At the BLYP+D3(BJ) level, the indium aluminum gallium oxide InAl<sub>2</sub>GaO<sub>6</sub> (space group R3) shows a mean electron effective mass of 0.31 electron masses.
At the revPBE level, the scandium aluminum nitride ScAl<sub>2</sub>N<sub>3</sub> (space group P3m1) shows a calculated band gap of 2.99 eV.
According to DFT (PBE), B2 PtTi (space group Pm-3m) has a density of states within about 0.2 eV of the Fermi level of 1.463 states/eV per atom and a mean Fermi velocity of 3.786 10⁵ m/s.
At the DFT (PBE) level, the sodium lithium sulfide Na<sub>5</sub>LiS<sub>6</sub> (space group Amm2) shows a hole mass (harmonic mean over directions) of 1.009 m_e.